DFT results

Compound; Symmetry; Theory; Remark; Energy of mixing from Mg2AgInS4 and Cd2AgInS4 in the Cm structure [meV/atom]
MgCdAgInS4; Cm, no. 8; MS2; doubtful: it includes the strain energy of another functional's geometry; -0.839